First-principles data

Task: estimate the HSE06 result for Ba4Sr4Ca4H5F19 (space group P3m1).
Answer: calculated smallest valence-to-conduction band separation at the same k-point 5.03 eV, calculated energy gap including spin-orbit interaction 4.91 eV, mass per unit volume 3.93 g/cm^3 and energy relative to competing phases 39 meV atom⁻¹

Task: estimate the HSE06 result for MgNb2O6 (space group I4_1/amd).
Answer: total magnetic moment per atom 0.0 μB per atom